LAK with a full core hole on r²SCAN geometries gives an O atom (neighbours Zn at 1.90 Å (which has 3 O), Ga at 1.94 Å (4 O), Zn at 1.98 Å (4 O), In at 2.48 Å (6 O)) in amorphous InGaZnO4 of low density (4.75 g/cm³) (defect-free, quenched sample 2, 1 eV broadening, energy scale calibrated to ZnO's measured peak) (remark: not checked against measurements; a learned potential made the glass) a X-ray absorption cross-section σ at O K-edge peak 1 of 3 of 0.90 Mb, an O K-edge absorption cross section at the 2nd of 3 peaks of 1.13 Mb and a σ_peak (O K-edge XAS, peak 3 of 3) of 0.35 Mb.
LAK ΔSCF on r²SCAN geometries gives the O atom (of those within 4 Å) whose 1s level changes most at an O vacancy holding one H (charge +1) in amorphous In-Ga oxide (In:Ga = 1:1) (remark: not checked against measurements; a learned potential made the glass; some sites include a lasting rearrangement of the glass) a 1-sigma scatter of the oxygen 1s core-electron binding energy shift (ΔCEBE) across 12 sites of 0.27 eV.